Relaxed structures from a DFT study of Sc on Al's site in In3AlAs4 (P-43m)

They can include metastable forms and reference structures, such as a clean host or a free molecule. Learned potentials proposed many of the starting structures, and made any amorphous part.

A periodic cell (Al5As24In18Sc, charge -1, net moment 1 μB), relaxed in HSE06:
48
Lattice="-5.9727 -5.9727 5.9727 -5.9727 5.9727 5.9727 -5.9727 0 -11.9455" pbc="T T T"
As -7.359 1.418 -7.46
As -10.521 -1.422 -7.379
In -8.915 -2.955 -5.954
Al -11.947 0.009 -5.967
Al -5.95 0.012 -6.017
In -8.909 2.965 -6.034
As -10.488 1.44 -4.563
As -4.552 1.456 -4.588
As -10.425 -4.479 -4.501
As -13.356 -1.428 -4.544
As -7.358 -1.389 -4.549
In -11.868 -2.953 -2.985
In -5.955 -2.965 -2.99
In -14.903 -0.028 -2.981
In -8.949 0.011 -3.003
In -3.007 0.019 -3.042
In -11.933 2.937 -2.959
As -16.431 -1.473 -1.463
As -7.388 1.452 -1.461
As -10.488 4.537 -1.451
As -10.503 -1.374 -1.403
As -4.509 -1.432 -1.441
As -13.369 1.411 -1.4
Al -5.95 0.023 -0.051
In -8.948 -2.957 -0.012
Al -11.945 0.012 0.037
Sc -0.102 0.027 0.003
In -8.942 2.987 -0.008
As -13.378 -1.436 1.432
As -7.389 -1.374 1.38
As -10.501 1.449 1.438
As -4.509 1.416 1.382
As -7.396 4.523 1.442
In -5.967 -2.919 2.937
In -11.925 -2.964 2.972
In -14.899 0.03 2.993
In -8.938 0.014 2.982
In -3.005 -0.019 2.998
In -5.897 2.968 2.965
As -7.52 -4.395 4.392
As -10.542 -1.373 4.535
As -7.383 1.438 4.525
As -13.358 1.46 4.553
In -8.981 -2.923 5.944
Al -11.971 0.014 5.994
In -8.988 2.918 5.982
As -10.536 1.397 7.433
As -7.513 4.397 7.513

A periodic cell (Al5As24In18Sc), relaxed in DD-RSH-CAM:
48
Lattice="-5.9727 -5.9727 5.9727 -5.9727 5.9727 5.9727 -5.9727 0 -11.9455" pbc="T T T"
As -7.385 1.411 -7.425
Sc -11.949 -5.958 -5.966
In -8.923 -2.948 -5.967
Al -5.96 0.005 -5.989
In -8.929 2.948 -5.981
As -4.558 1.449 -4.568
As -10.428 -4.45 -4.451
As -7.375 -1.402 -4.541
As -10.517 1.429 -4.544
In -5.969 -2.978 -2.984
In -11.938 -2.941 -2.951
In -14.902 -0.012 -3.007
In -8.96 0.004 -2.993
In -3.021 0.005 -3.025
In -11.947 2.95 -2.952
As -10.513 -1.392 -1.404
As -4.537 -1.429 -1.432
As -13.383 1.411 -1.403
As -7.402 1.438 -1.443
As -10.511 4.538 -1.43
In -8.959 -2.973 -0.002
Al -11.949 0.007 0.03
Al -5.973 0.008 -0.03
In -8.961 2.979 -0.003
As -13.384 -1.43 1.431
As -7.407 -1.394 1.402
As -10.518 1.437 1.441
As -4.536 1.411 1.401
As -7.413 4.536 1.428
In -5.979 -2.942 2.946
In -5.972 2.952 2.947
In -11.951 -2.978 2.98
In -14.899 0.005 3.023
In -8.96 0.003 2.991
In -3.018 -0.012 3.004
As -7.486 -4.454 4.448
As -10.545 -1.402 4.539
As -7.401 1.429 4.539
As -4.474 4.457 4.469
As -4.558 -1.432 4.559
As -13.36 1.447 4.566
In -8.995 -2.952 5.96
Al -11.961 0.002 5.99
Al -5.974 0.005 5.972
In -8.994 2.945 5.973
As -7.391 -1.433 7.385
As -10.535 1.409 7.422
As -7.48 4.448 7.477

A periodic cell (Al5As24In18Sc, charge +2), relaxed in DD-RSH-CAM:
48
Lattice="-5.9727 -5.9727 5.9727 -5.9727 5.9727 5.9727 -5.9727 0 -11.9455" pbc="T T T"
As -7.43 1.377 -7.454
As -10.595 -1.497 -7.308
In -8.843 -3.013 -6.08
Al -5.974 -0.017 -6.013
Al -11.922 0.008 -5.92
In -8.85 3.011 -5.913
As -10.243 -4.998 -4.997
As -7.383 -1.45 -4.583
As -10.456 1.444 -4.58
As -4.58 1.419 -4.621
In -8.903 0.009 -3.038
In -3.113 -0.006 -3.037
In -5.886 2.938 -2.953
In -11.831 2.985 -2.992
In -14.878 0.079 -2.934
In -12.093 -2.838 -2.842
As -10.427 -1.427 -1.456
As -13.211 1.417 -1.455
As -10.47 4.584 -1.454
As -4.571 -1.442 -1.423
As -7.392 1.439 -1.445
As -16.284 -0.938 -0.898
In -8.933 -3.012 0.003
Al -11.864 -0.018 0.01
Al -5.996 0.011 -0.03
In -8.957 2.986 -0.026
Sc -0.552 0.066 0.081
As -7.408 -1.392 1.391
As -10.47 1.429 1.429
As -4.525 1.414 1.425
As -7.435 4.593 1.436
As -13.21 -1.478 1.454
As -1.663 -1.642 1.645
In -6.204 2.806 2.823
In -5.987 -2.934 2.932
In -14.804 -0.083 2.966
In -8.934 0.002 2.995
In -11.927 2.978 2.953
In -3.134 -0.063 3.08
As -7.639 -4.35 4.342
As -10.558 -1.355 4.541
As -13.369 1.45 4.515
As -7.417 1.438 4.646
In -9.062 -2.904 5.955
Al -11.989 0.016 5.958
In -9.103 2.918 6.016
As -7.439 -1.422 7.39
As -10.588 1.347 7.461

A periodic cell (Al5As24In18Sc, charge -2), relaxed in DD-RSH-CAM:
48
Lattice="-5.9727 -5.9727 5.9727 -5.9727 5.9727 5.9727 -5.9727 0 -11.9455" pbc="T T T"
In -8.951 -0.049 -8.962
As -7.376 1.396 -7.432
As -10.525 4.558 -7.357
As -10.498 -1.423 -7.349
Al -11.947 0.017 -5.968
Al -5.953 -0.008 -6.012
In -8.909 2.991 -6.02
In -8.944 -3.028 -5.934
As -10.511 -4.588 -4.558
As -7.383 -1.421 -4.557
As -10.478 1.431 -4.576
As -4.532 1.384 -4.584
As -13.32 -1.43 -4.507
As -13.398 4.43 -4.469
In -11.868 -3.029 -2.979
In -2.98 -0.084 -3.046
In -8.924 0.028 -2.993
In -11.905 2.911 -2.959
In -14.906 -0.051 -2.945
As -7.354 1.484 -1.476
As -10.494 4.541 -1.46
As -10.502 -1.394 -1.43
As -4.546 -1.428 -1.437
As -13.362 1.396 -1.394
Al -5.952 0.049 -0.05
In -8.965 -2.959 0.019
Al -11.935 -0.002 0.031
In -8.96 2.974 -0.031
As -13.359 -1.424 1.44
As -7.381 -1.355 1.373
As -10.501 1.425 1.436
As -4.51 1.419 1.414
As -7.373 4.492 1.395
In -11.853 -2.949 2.941
In -5.901 -2.862 2.91
In -8.942 -0.013 2.999
In -14.884 0.058 3
In -11.943 2.981 2.982
In -5.906 3.002 2.996
As -7.621 -4.265 4.27
As -7.386 1.441 4.537
As -10.541 -1.364 4.583
As -13.351 1.468 4.599
Sc -6.262 -5.823 5.825
In -8.98 -2.893 6.017
Al -11.954 0.028 6.009
In -8.968 2.978 5.979
As -10.497 1.414 7.442

A periodic cell (Al5As24In18Sc, charge -4, net moment 2 μB), relaxed in DD-RSH-CAM:
48
Lattice="-5.9727 -5.9727 5.9727 -5.9727 5.9727 5.9727 -5.9727 0 -11.9455" pbc="T T T"
As -7.294 1.304 -7.488
As -10.482 -1.413 -7.432
In -9 -3.038 -5.973
Al -5.854 -0.004 -5.979
In -8.782 2.822 -5.984
As -10.559 -4.666 -4.638
As -7.376 -1.439 -4.643
As -10.508 1.406 -4.566
As -4.371 1.228 -4.409
In -11.877 -3.034 -3.061
In -11.974 3.046 -3.075
In -5.927 -2.919 -3.039
In -8.947 -0.075 -3.032
In -14.808 -0.007 -3.031
In -2.55 -0.284 -2.664
As -7.358 1.377 -1.532
As -10.486 4.54 -1.53
As -16.117 -1.482 -1.395
As -10.516 -1.467 -1.431
As -4.566 -1.443 -1.371
As -13.315 1.472 -1.444
In -8.988 2.888 -0.156
In -9.017 -3.062 0.042
Al -11.935 -0.016 -0.033
Al -5.923 0.093 0.028
As -7.453 4.474 1.178
As -7.418 -1.385 1.308
As -13.282 -1.49 1.412
As -1.642 -1.515 1.43
As -10.516 1.405 1.398
As -4.871 1.623 1.682
In -11.811 -3.051 2.932
In -14.875 0.008 2.887
In -3.093 0.09 2.88
In -6.076 -2.886 2.99
In -8.917 -0.013 2.962
In -6.387 3.568 3.484
As -10.57 -1.345 4.515
As -13.389 1.508 4.466
As -7.598 -4.193 4.625
As -7.456 1.393 4.609
Sc -6.183 5.784 5.633
Al -12.054 0.023 5.892
Al -5.961 -0.041 5.941
In -9.158 2.809 6.08
In -9.241 -2.897 6.16
As -7.351 -1.459 7.352
As -10.707 1.292 7.548

A periodic cell (Al5As24In18Sc, charge -3, net moment 1 μB), relaxed in DD-RSH-CAM:
48
Lattice="-5.9727 -5.9727 5.9727 -5.9727 5.9727 5.9727 -5.9727 0 -11.9455" pbc="T T T"
As -7.292 1.322 -7.488
As -10.484 -1.425 -7.413
In -8.997 -3.053 -5.967
Al -5.871 0.006 -5.968
In -8.785 2.833 -5.989
As -10.574 -4.681 -4.658
As -7.398 -1.424 -4.633
As -10.5 1.413 -4.564
As -4.384 1.24 -4.413
In -11.86 -3.037 -3.068
In -5.946 -2.91 -3.04
In -8.951 -0.062 -3.008
In -14.826 -0.001 -3.045
In -11.953 3.021 -3.039
In -2.615 -0.287 -2.704
As -7.357 1.394 -1.516
As -10.491 4.558 -1.513
As -16.136 -1.462 -1.388
As -10.519 -1.466 -1.423
As -4.583 -1.438 -1.366
As -13.324 1.447 -1.439
In -8.987 2.909 -0.143
In -9.014 -3.059 0.042
Al -11.937 -0.027 -0.02
Al -5.931 0.098 0.042
As -7.435 4.494 1.184
As -7.424 -1.385 1.322
As -13.301 -1.488 1.421
As -10.522 1.423 1.4
As -1.638 -1.541 1.482
As -4.836 1.618 1.674
In -11.819 -3.042 2.931
In -14.893 0.014 2.89
In -3.091 0.085 2.914
In -6.038 -2.874 2.961
In -8.928 -0.001 2.956
In -6.367 3.518 3.442
As -10.548 -1.366 4.517
As -13.392 1.507 4.465
As -7.562 -4.215 4.572
As -7.446 1.381 4.606
Sc -6.215 5.76 5.649
Al -12.034 0.029 5.869
Al -5.963 -0.048 5.956
In -9.126 2.834 6.041
In -9.205 -2.931 6.136
As -7.366 -1.472 7.362
As -10.675 1.32 7.503

A periodic cell (Al5As24In18Sc, charge -1, net moment 1 μB), relaxed in DD-RSH-CAM:
48
Lattice="-5.9727 -5.9727 5.9727 -5.9727 5.9727 5.9727 -5.9727 0 -11.9455" pbc="T T T"
As -7.358 1.418 -7.457
As -10.521 -1.417 -7.376
In -8.915 -2.958 -5.962
Al -11.949 0.007 -5.964
Al -5.956 0.011 -6.013
In -8.907 2.973 -6.032
As -10.486 1.437 -4.57
As -4.554 1.453 -4.591
As -10.43 -4.504 -4.521
As -13.354 -1.433 -4.542
As -7.363 -1.394 -4.548
In -11.864 -2.965 -2.993
In -5.952 -2.967 -2.989
In -14.899 -0.028 -2.978
In -8.951 0.012 -3.001
In -3.009 0.011 -3.049
In -11.912 2.938 -2.958
As -7.385 1.452 -1.461
As -16.445 -1.447 -1.439
As -10.507 -1.378 -1.406
As -4.516 -1.425 -1.437
As -13.361 1.414 -1.406
As -10.488 4.544 -1.442
In -8.949 -2.956 -0.011
Al -11.946 0.009 0.031
Al -5.955 0.025 -0.049
Sc -0.133 0.033 0.005
In -8.945 2.98 -0.007
As -13.373 -1.433 1.432
As -7.39 -1.373 1.382
As -10.509 1.442 1.434
As -4.518 1.417 1.386
As -7.394 4.52 1.436
In -5.952 -2.913 2.931
In -11.919 -2.962 2.972
In -14.892 0.029 2.998
In -8.941 0.016 2.981
In -3.006 -0.013 2.998
In -5.897 2.979 2.976
As -7.519 -4.392 4.384
As -10.54 -1.371 4.541
As -7.38 1.433 4.524
As -13.353 1.463 4.561
In -8.985 -2.926 5.952
Al -11.967 0.014 5.996
In -8.988 2.92 5.967
As -10.528 1.398 7.43
As -7.512 4.392 7.514
